First-principles data

At the r2SCAN level, Pd3Tl in Pm-3m shows a D_calc of 13.12 g/cm³, an E_hull (compound itself excluded from the hull) of 35 meV atom⁻¹, a cohesive energy of 3.81 eV per atom and an electronic density of states at the Fermi level N(EF) of 0.86 per eV per atom.
According to r2SCAN, CsBr2F in P-6m2 has a D_calc of 3.20 g/cm³ and an E_hull (compound itself excluded from the hull) of 31 meV atom⁻¹.
At the r2SCAN level, ZrYSi2 in P2_1/m, No. 11 shows a D_calc of 5.02 g/cm³, a cohesive energy of 5.67 eV per atom and an electronic density of states at the Fermi level N(EF) of 0.365 per eV per atom.
According to r2SCAN, SnCuLa in P-6m2, No. 187 has a D_calc of 7.01 g/cm³, a cohesive energy of 4.33 eV per atom and an electronic density of states at the Fermi level N(EF) of 0.615 per eV per atom.